First-principles data

| Crystal | Space group | Case | Method | Remark | Result |
|---|---|---|---|---|---|
| loss of one H atom from adsorbed (CH3)3CNH2 to the Mo(110) surface, leaving (CH3)3CNH* and H*, at a chlorine precoverage of 8.0 atoms per nm² | - | periodic surface cell of 1.12 square nanometres | harmonic transition-state theory on RPBE//rev-vdW-DF2 | the layer rearranges into a higher form than its reference, and a lower one may exist; may be too fast, as any rise to the separated fragments isn't counted | log10 of the reactive sticking probability at 300 °C, assuming no blocking by the layer -27.2 |
| RuAl(110) with 9.0 F per nm² on its terrace | - | etch step *RuF3 + *F → RuF4(g) (the Ru is an adatom, and takes F from the terrace), 1.00 nm² cell | r²SCAN+rVV10 | other bonds change too; r2SCAN+rVV10's magnetism here may be an artefact; the saddle may be that of another motion | interatomic Ru-F distance in the activated complex (bond made by the reaction) 2.80 Å; Ru-F separation at the saddle point (bond broken in the reaction) 3.87 Å; lower bound on ν‡, the imaginary frequency at the saddle point 151 cm-1 |
| reactant complex of the gas-phase silylation Ru(Me-amd)2(CO)2 + SiH2Cl2 → Ru(Me-amd)(SiHCl2)(CO)2 + HMe-amd | - | singlet; HMe-amd: N,N'-dimethylacetamidine, Me-amd: N,N'-dimethylacetamidinate | PW6B95-D3(BJ)//ωB97X-D3(BJ) | not checked against measurements | enthalpy at 298 K with respect to the infinitely separated reactants -20.5 kJ/mol |
| the aqueous reaction HOCl + H16OSi10 (SMILES O[Si]12[SiH2][SiH]3[SiH2][SiH]([SiH2][SiH]([SiH2]3)[SiH2]1)[SiH2]2) → HCl + H16O2Si10 (SMILES O[Si]12O[SiH2][SiH]3[SiH2][SiH]([SiH2][SiH]([SiH2]3)[SiH2]1)[SiH2]2) | - | undissociated molecules at 1 mol/L in pure water, no explicit solvent | DLPNO-CCSD(T)/CBS//B3LYP-D4 plus ωB97M-V/SMD solvation | checked against only a few measurements | free-energy change ΔG from reactants to products at 25 °C -414.2 kJ/mol |
| amorphous indium-zinc oxide (1:1 In:Zn) | - | O atom (bonded to 1 In and 3 Zn; 3.42 Å from the defect) at an O vacancy (charge 0; the missing O was bonded to 1 In and 2 Zn; nearest metals Zn at 1.7 Å, In at 1.8 Å, Zn at 2.3 Å, Zn at 3.4 Å and Zn at 3.5 Å) | HSE06 on r²SCAN geometries | such values missed their lab check; a learned potential made the glass; the structure isn't a minimum in HSE06 | oxygen-17 quadrupolar coupling C_Q 2.24 MHz |
| surface decomposition of CH3CH(CH3)NCHCH3* to CH3CH(CH3)NCCH3* + H* on the Al termination of NiAl(100) | - | - | r²SCAN+rVV10//rev-vdW-DF2 | the same calculation in rev-vdW-DF2 missed its lab check | activation energy (Ea) relative to the adsorbed reactant state 0.49 eV; TS energy vs. gas-phase reactant -2.11 eV |
| amorphous Ga-Zn oxide (Ga:Zn = 5:1) | - | O atom (neighbours Ga at 1.80 Å (which has 4 O), Ga at 1.86 Å (6 O), Ga at 2.33 Å (5 O); 3.69 Å from the defect) at an O vacancy (charge 0; the missing O was bonded to 3 Ga; nearest metals Ga at 1.3 Å, Ga at 1.4 Å, Ga at 3.0 Å, Ga at 3.2 Å and Ga at 3.5 Å) | r²SCAN | such values missed their lab check; a learned potential made the glass; includes a lasting rearrangement of the glass | oxygen-17 quadrupolar coupling C_Q 4.14 MHz; EFG asymmetry parameter η 0.77 |
| rutile titania | P42/mnm | Ir atom occupying a Ti lattice site (Ir(Ti)), charge 0, spin 1/2, about C2h symmetry, nucleus: Ti with 6 O at 1.92 to 1.99 Å, 3.59 Å from the atom with the most spin, mean of 4 alike | r²SCAN on HSE06 geometries | - | net spin within the atom's Voronoi cell 0.006 electrons |
| ZrF4 (amorphous) | - | reaction Zr(PMe3)2* + 4 F* → Zr vacancy + ZrF4(PMe3)2(g) at a top Zr atom (originally bonded to 6 F), in-plane supercell area: 1.39 nm2 | rev-vdW-DF2//r²SCAN+rVV10 | not checked against measurements; a state may be metastable; one site of one small amorphous model | etch product desorption energy 2.96 eV |
| hydroxylated wurtzite ZnO(10-10) with 3.0 terminal OH, 3.0 bridging OH and 3.0 H2O per nm² | - | reaction O-H* + AlMe3 → O-AlMe2* + CH4 (first ligand exchange), 1.34 nm² simulation cell | ωB97M-V//r²SCAN+rVV10 | r2SCAN+rVV10 missed its lab check on barriers | activation energy from the adsorbed state 0.68 eV; ΔETS with reactants at infinite separation as reference -0.90 eV; reverse barrier height with respect to the products in their adsorbed state 2.44 eV |
| m-HfO2(001), bare and reconstructed, then with O replaced by 2 F at 5.7 per nm² | - | recoil ejection of HfF4 from the surface, Hf at z_top − 1.69 Å (z_top = highest atom), HfF4 kicked as one unit along the outward normal with its shared ligands, bonded to the surface via 3 Hf-O and 3 F-Hf, A = 1.06 nm², T = 0 K, 11.91 eV recoil, single trajectory | r²SCAN molecular dynamics | may be off, as the trajectory didn't conserve energy well | increase in potential energy at t = 209.25 fs 8.37 eV |
| beta-Ga2O3 | C2/m | C on O's site next to interstitial Ga, charge +3, at a 3-fold site of O, C1 symmetry, local vibrational mode: the only one found about its light atoms | r²SCAN | its lab check passed, but had no case like this | harmonic frequency ω 883 cm-1 |
| cubic zinc telluride | - | Sb atom occupying a Zn lattice site (Sb(Zn)), most favourable atomic arrangement for each defect charge | HSE06 | not checked against measurements | (+1/0) charge transition level above the VBM at -1.5% hydrostatic volume change 1.372 eV; (+1/0) charge transition level above the VBM at +1.5% hydrostatic volume change 1.418 eV; charge transition level ε(+1/0) relative to the VBM at -2% biaxial strain in the (001) plane, most favorable defect orientation 1.296 eV; charge transition level ε(+1/0) relative to the VBM at +2% biaxial strain in the (001) plane, most favorable defect orientation 1.314 eV; ε(+1/0) − E_VBM for the lowest-energy orientation under [110] uniaxial stress at -1% strain 1.334 eV; ε(+1/0) − E_VBM for the lowest-energy orientation under [110] uniaxial stress at +1% strain 1.371 eV |
| amorphous indium-gallium oxide (2:1 In:Ga) | - | O atom (bonded to 3 In and 1 Ga; 3.54 Å from the defect) at an O vacancy (charge +2; the missing O was bonded to 2 In and 2 Ga; nearest metals Ga at 2.3 Å, Ga at 2.3 Å, In at 2.4 Å, In at 2.4 Å and In at 3.6 Å) | r²SCAN | not checked against measurements; a learned potential made the glass; without the cell's charged background, about 0.2 eV higher per unit of positive charge; with the core hole its sign may differ | initial-state ΔBE(O 1s) vs. the O mean in the defect-free film 0.25 eV; initial-state ΔBE(O 1s) vs. the same atom without the defect -0.12 eV |
| gaseous CH2=CF | - | name: 1-fluorovinyl radical | binary-encounter-Bethe (BEB) theory on Hartree-Fock orbitals with an ωB97M-V threshold | not checked against measurements; its ionization threshold is unsure | ⟨σ_ion v⟩ for Maxwellian electrons at kT_e = 2 eV 9e-17 m³/s; ⟨σ_ion v⟩ for Maxwellian electrons at kT_e = 3 eV 7.7e-16 m³/s |
| hydrolytic cleavage of the silicon–oxygen bond of the SiO2 model compound Si(OH)2F-OSi(OH)3 by H2O in an aqueous medium | - | 1 further explicit water, in pure water, associative path | ωB97M-V/SMD//B3LYP-D4 | this method missed its lab check | Gibbs energy change ΔG for forming the prereaction complex from the separated reactants at 25 °C 3.8 kJ/mol; Gibbs free energy change at 25 °C from the separated reactants to transition state 1 (Si-O bond-forming step) 39.1 kJ/mol; ΔG(INT1, adduct) at 25 °C relative to separated reactants 34.2 kJ/mol; ΔG(TS2, 2 H transfers) vs. separated reactants at 25 °C 76.3 kJ/mol; second-intermediate free energy referenced to the free reactants (adduct, 25 °C) 53.0 kJ/mol; G(product complex) − G(separated reactants) at 25 °C 27.6 kJ/mol |
| fluorine diffusion along the [001]-tilt Σ13 (510) symmetric grain boundary in bcc W | - | - | r²SCAN | this method missed its lab check | segregation energy referenced to the solute's lowest-energy site in bulk W (negative values favor segregation) -3.71 eV |
| Sb on W's site in amorphous W39Si23N38 | - | mean over sites | PBEsol on r²SCAN geometries | not checked against measurements; a learned potential made the glass; some hops end in hardly any well; sites were chosen for an easy hop of the host's atom | migration barrier into a neighboring W vacancy 1.32 eV |
| outward hopping of S atoms at the stepped (10-15) facet of Ru | - | from the preferred subsurface site in the top 2.15 Å to the preferred adsorption site, at 1.0 S atoms per nm² | BEEF-vdW + harmonic transition-state theory on rescaled rev-vdW-DF2 geometries and vibrations | not checked against measurements; a host atom moved far off its site; metastable, as a structure with a displaced host atom lies lower; the saddle leads to a state with a displaced host atom | base-10 logarithm of the rate constant in s⁻¹ at 200 °C 6.2; base-10 logarithm of the rate constant in s⁻¹ at 300 °C 7.4; base-10 logarithm of the rate constant in s⁻¹ at 400 °C 8.2 |
| 2H-MoSe2 (P63/mmc) with Re on 4.17% of the Mo sites (6.7×10²⁰ cm⁻³) | - | bulk layered crystal, periodic array of neutral dopants, at the undoped r2SCAN+rVV10 lattice, no spin-orbit coupling | LAK on r²SCAN+rVV10 geometries | not checked against measurements | doping-induced valence band edge shift (aligned at the host cores) -0.037 eV; VBM spectral weight 98 %; Re-projected weight of the valence-band edge 2.2 %; VBM spin splitting (minority − majority) 0.036 eV; doping-induced conduction band edge shift (aligned at the host cores) -0.041 eV; unfolded spectral weight of the conduction band minimum 92 % |
| bare InP(110) | - | C atom (in C2H6In; bonded to 3 H and In; C-In 2.17 Å) of the adsorbed product of the step InMe3 → InMe2* + Me*, coverage 0.68 per nm² | r²SCAN+rVV10 | the product may have lower forms | internuclear distance of the carbon-hydrogen bond 1.09 Å; height h above the top non-H atom of the adsorbate-free slab 1.6 Å |
| Si2N2O | Cmc21 | B on Si's site next to O on N's site, in its lowest form at each charge | HSEsol | the pair may not be bound; not checked against measurements | (2-/0) charge transition level above the VBM 5.70 eV; pressure derivative of the (0/-2) level position above the valence-band maximum 26 meV/GPa; d[EC − ε(0/-2)]/dP 33 meV/GPa |
| aqueous-phase reaction of NH2O⁻ with the hydrogen-terminated Si10 cage that cleaves the SiH(OH)-Si bond at an edge site representing the (100) surface | - | microsolvated by 3 extra waters, 1 mol/L etchant, associative route | ωB97M-V/SMD//B3LYP-D4 | this method missed its lab check | G(product complex) − G(separated reactants) at 25 °C -89.0 kJ/mol |
| N_O near the a-Al2O3/a-InGa3Zn2O8 interface | - | 2.5 Å from interface 1 in a-InGa3Zn2O8, coordinated by 2 Ga and 2 Zn | HSE06 | one site in one model; the glass itself may hold the carrier; includes a wider rearrangement of the stack; not converged with the cell's size; an unsure charge correction; this method missed its lab check; includes rebonding | configuration coordinate displacement ΔQ for the +5/-1 transition 40.9 amu^½ Å |